First-principles data

1. single F-for-O substitution in a low-density model of amorphous InGaZnO4 at 5.53 g/cm³, at an O site originally bonded to Ga at 1.90 Å, In at 2.25 Å, In at 2.25 Å, In at 2.32 Å: HISS (remark: a learned potential made the glass; not checked against measurements; one site in one model) energy of reaction of ½F2 with the oxygen vacancy of charge 0 to give a filled site of charge +1 (Fermi level at the bottom of the conduction band, negative if energetically favourable) -3.14 eV, energy of reaction of ½F2 with the oxygen vacancy of charge +2 to give a filled site of charge +1 (Fermi level at the bottom of the conduction band, negative if energetically favourable) -4.47 eV
2. one F atom replacing one O atom in amorphous In-Ga-Zn oxide (In:Ga:Zn atomic ratio 1:1:2), at an O site originally bonded to Ga at 1.82 Å, Zn at 1.96 Å, Zn at 1.97 Å: HSE06 (relaxed in HSE06) (remark: a learned potential made the glass; not checked against measurements; one site in one model) energy of reaction of ½F2 with the oxygen vacancy of charge 0 to give a filled site of charge +1 (Fermi level at the bottom of the conduction band, negative if energetically favourable) -4.35 eV, energy of reaction of ½F2 with the oxygen vacancy of charge +2 to give a filled site of charge +1 (Fermi level at the bottom of the conduction band, negative if energetically favourable) -4.68 eV
3. Cl_O defect in a-In-Zn-O (In/Zn = 2/1), at an O site originally bonded to In at 2.10 Å, In at 2.18 Å, In at 2.26 Å, In at 2.26 Å: DFT (r2SCAN) (remark: a learned potential made the glass; not checked against measurements; one site in one model) energy of reaction of ½Cl2 with the oxygen vacancy of charge 0 to give a filled site of charge +1 (Fermi level at the bottom of the conduction band, negative if energetically favourable) -3.03 eV, energy of reaction of ½Cl2 with the oxygen vacancy of charge +2 to give a filled site of charge +1 (Fermi level at the bottom of the conduction band, negative if energetically favourable) -1.83 eV
4. one F atom replacing one O atom in amorphous In-Ga-Zn oxide (In:Ga:Zn atomic ratio 1:3:2), at an O site originally bonded to Ga at 1.82 Å, Ga at 1.83 Å, Zn at 1.99 Å: HSE06 (relaxed in HSE06) (remark: a learned potential made the glass; not checked against measurements; one site in one model) energy of reaction of ½F2 with the oxygen vacancy of charge 0 to give a filled site of charge +1 (Fermi level at the bottom of the conduction band, negative if energetically favourable) -3.52 eV, energy of reaction of ½F2 with the oxygen vacancy of charge +2 to give a filled site of charge +1 (Fermi level at the bottom of the conduction band, negative if energetically favourable) -5.45 eV